| Compound | Space group | System | Method | Remark | Conduction-band effective mass [m0] |
|---|---|---|---|---|---|
| Cs8Ag3AuBi4 | C2/m, No. 12 | - | r2SCAN meta-GGA | - | 0.22 |
| Hf2S3Se | Pm, No. 6 | 2D sheet, 1 layer | optB88-vdW | doubtful | 0.41 |
| FeGeOSe | Pca2_1, No. 29 | - | HSEsol | not the ground state; doubtful | 1.72 |
| SnAt2 | P6_3mc, No. 186 | 2D sheet, 3 layers | rVV10 | - | 0.17 |
| Li3NbO4 | Pmn2_1, No. 31 | - | DFT (PBEsol) | - | 3.30 |
| GaAl4N5 | I-4, No. 82 | - | DFT-LDA | doubtful | 0.37 |
| In2TeSe | Cm | sheet, 1 layer | rVV10 | - | 0.37 |
| AgC4N3 | Ima2, No. 46 | 2D sheet, 2 layers | r2SCAN+D3(BJ) | - | 1.69 |